Calculated properties

wurtzite AlN, N_{i}-Ge_{Al}, charge 0, atom: N with 1 N at 1.47 Å, 1 Ge at 1.75 Å and 3 Al at 2.03 to 2.12 Å, part of the defect by HSE06 ΔSCF on r2SCAN geometries (remark: such values missed their lab check) -> ΔBE(N 1s) vs. defect-free bulk 0.80 eV
a free-standing (111) film of 3 cation layers cut from monoclinic (P21/c) ZrO2, bare by r2SCAN+rVV10 (remark: not checked against measurements; the k-mesh can miss a band edge) -> E_vac − E_CBM(bulk) averaged over both faces 3.08 eV
pristine ruthenium (0001) substrate, surface Ru atom (bonded to 9 Ru, and to O of the adsorbate; level with the adsorbate-free surface's top heavy atom) beside reacted WOCl4 (split into Cl3OW (on Ru) and Cl (on Ru)), coverage 0.99 per nm² by r2SCAN ΔSCF on r2SCAN+rVV10 geometries (remark: its lab check passed, but had no case like this; other products may be lower) -> BE(Ru 3d5/2) relative to the Fermi edge with single-line experimental calibration 279.92 eV, Ru 3d5/2 relative binding energy (substrate line set to zero) -0.07 eV, Ru 3d5/2 XPS shift due to initial-state effects, measured from the substrate's own peak -0.03 eV, ΔBE_final(Ru 3d5/2) vs. substrate peak -0.04 eV
bare W(110), HfCl4 adsorbed on a full inhibitor layer of benzenethiol (bound by PhSH → C6H5* + S* + ½ H2; 2.0 per nm²), less one molecule per cell,, 1.48 nm² cell, gas at 10 Pa by transition-state theory on optB88-vdW//r2SCAN+rVV10 (remark: not checked against measurements; with estimated vibrations) -> log10(θ) at adsorption-desorption equilibrium for the intact molecule, 250 °C, reactions ignored 0.0
interstitial H in amorphous In-Ga-Zn oxide (In:Ga:Zn = 1:1:2), mean over sites by DFT-HSE06 (remark: a learned potential made the glass; not checked against measurements) -> minimum activation energy for a single proton jump to another O, charge state +1 0.72 eV
gas-phase dissociation Zr(MeCp)2Me → Zr(MeCp)Me + MeCp by PBE0-D3(BJ)//ωB97X-D3(BJ) (remark: not checked against measurements) -> ΔE_diss(0 K) 4.56 eV
InGaZnO4 (amorphous), reaction Zn-O + H2O → Zn-OH + H-O of one molecule with one Zn-O bond, at one 1.89 Å bond picked as typical, with the attacked Zn bonded to 4 O, and the leaving O to 2 Ga and 1 Zn at angles of 114° and 128° to the bond by r2SCAN+rVV10 (remark: a learned potential made the glass; other bonds change too) -> ΔE_ZPE (free gas + empty glass → pre-reactive complex) 0.12 eV
Si (001) (2×1 phase, H-capped elsewhere), band of the Ge-B stretch of BH2 bonded to Ge and Si (mixed with the bend of SiH bonded to B and two Si; one mode per cell) at the reacting site after the step BH3(g) → BH2* + H* (at the two atoms of one dimer (bare Si and bare Ge)), 2.4 nm² cell by r2SCAN+rVV10 (remark: not checked against measurements; this method's intensities are noisy on Si and Ge, and weak ones by twofold or more; the product may have lower forms) -> I_IR per cell (E ⊥ surface) 0.9 km/mol
α-Al2O3 [R-3c], As_{Al}, charge +1, spin 1/2, about C3 symmetry, nucleus: O with 4 Al at 1.86 to 1.98 Å, 4.17 Å from the atom with the most spin, mean of 3 alike by DFT-HSE06 (remark: this charge is never the stable one) -> ¹⁷O isotropic hyperfine coupling constant -4.44 MHz, uniaxial hyperfine constant b of the oxygen-17 nucleus (A∥ = a + 2b) -1.08 MHz, ¹⁷O quadrupolar coupling constant C_Q 2.25 MHz, asymmetry parameter η 0.62, net spin within the atom's Voronoi cell 0.006 electrons, site-projected net spin of s character (PAW sphere) 0.001 electrons
tetragonal (P42/nmc) ZrO2:Gd with Gd at a cation-site fraction of 6.25% and compensating V_O at an O-site fraction of 1.56%, stress-free, one quasi-random Zr30Gd2O63 cell by DFT-PBEsol (remark: not checked against measurements) -> smallest pseudocubic lattice constant 5.088 angstrom, length of the middle pseudocubic axis 5.098 angstrom, longest pseudocubic lattice constant 5.163 angstrom
La3Ni4Si4 [Immm], r2SCAN structure, axes a < b < c by LAK + Boltzmann transport with a constant mean free path (remark: the same calculation in r2SCAN missed its lab check; a component's sign depends on the scattering that is assumed) -> ordinary Hall coefficient R_0 at 295 K in a weak field parallel to a (negative for electron-like carriers) 1.50 ×10⁻¹⁰ m³/C, low-field Hall coefficient R_0 for H ∥ b at T = 295 K 3.85 ×10⁻¹⁰ m³/C, normal Hall coefficient at 295 K in a weak magnetic field parallel to c (negative for n-type conduction) 0.427 ×10⁻¹⁰ m³/C, orientationally averaged weak-field ordinary Hall coefficient at 295 K 1.93 ×10⁻¹⁰ m³/C
bromellite (BeO), Sb_{Be} by DFT-r2SCAN -> distance between Sb and its nearest neighbor O in the -3 charge state 2.11 angstrom, distance of the Sb atom from the lattice site, charge -3 0.63 angstrom, distance between Sb and its nearest neighbor O in the -4 charge state 2.30 angstrom, distance of the Sb atom from the lattice site, charge -4 0.20 angstrom, distance between Sb and its nearest neighbor Be in the -5 charge state 2.35 angstrom, distance of the Sb atom from the lattice site, charge -5 0.12 angstrom
diffusion of the O vacancy along the (-111) twin boundary in monoclinic HfO2, charge +2 by DFT-PBEsol (remark: not checked against measurements; no finite-size charge correction; the two grains differ in potential) -> migration barrier E_m, [101] direction 0.83 eV, in-plane diffusion barrier ⊥ [101] 1.07 eV, lowest activation energy for migration along the boundary minus that in the bulk 0.06 eV
gaseous BCl3(py), py: pyridine by PBE0-D3(BJ) -> total dipole moment 8.55 D, ε_HOMO -7.74 eV, computed HOMO-LUMO separation 5.09 eV, vibrational zero-point energy 263.3 kJ mol⁻¹, standard-state entropy at 298 K 405 J/(mol K), harmonic wavenumber of the strongest infrared band 760 cm⁻¹
titanium-doped Hf0.5Zr0.5O2 in the polar Pca2_1 phase, Ti on 6.25% of cation sites, clamped to the polar phase's (001) plane at +3% biaxial strain, in its own lowest orientation, one quasi-random Hf15Zr15Ti2O64 cell by r2SCAN+rVV10 -> effective coordination number of titanium 5.4, average length of bonds to Ti 1.977 angstrom, effective coordination number of hafnium 6.3, average length of bonds to Hf 2.126 angstrom, effective coordination number of zirconium 6.4, average length of bonds to Zr 2.146 angstrom
Rh self-diffusion in bulk Rh by RPBE+D4 (remark: the same calculation in r2SCAN missed its lab check) -> migration barrier of the Rh vacancy 2.04 eV, migration barrier of the Rh self-interstitial 0.18 eV